DFT results

Na3LiI4 (Pm-3m) | PBEsol (remark: doubtful: the cell and its end members may not have kept one structure) | ΔH$_{mix}$ relative to NaI (Fm-3m) and LiI (Fm-3m) 17.66 meV atom⁻¹